* hydroxylated cubic bixbyite Y$_2$O$_3$(111) with 3.1 bridging OH groups per nm², reaction OH* + aniline → NHPh* + H2O (surface group's replacement), 1.94 nm² surface cell: r2SCAN+rVV10 (remark: the product isn't quite the equation's) Y–N distance for the bond formed in the reaction, in the product 2.37 Å